Computed values

* orthorhombic PaO4B(010) surface in Amm2, orthorhombic: r2SCAN+rVV10 γ_surf 0.76 J/m2
* trigonal PdMgTeO6(10-10) surface in P321, trigonal: r2SCAN γ_surf 1.65 J/m2